First-principles data

## the gas-phase abstraction NbCl5 + CH3 → NbCl4 + CH3Cl
ωB97X-D3(BJ) results
Nb Hirshfeld charge (first product): 0.67 e
C-Cl bond length in the second product (bond formed by the reaction): 1.77 angstrom
BO_Mayer(C–Cl) of the new bond in product 2: 0.97
q(C) (Hirshfeld, second product): -0.08 e

## abstraction NbF$_{5}$(g) + SiCl$_{3}$(g) → NbF$_{4}$(g) + SiCl$_{3}$F(g)
ωB97X-D3(BJ) results
Nb Hirshfeld charge (first product): 1.03 e
Si-F bond length in the second product (bond formed by the reaction): 1.58 angstrom
BO_Mayer(Si–F) of the new bond in product 2: 1.18
q(Si) (Hirshfeld, second product): 0.42 e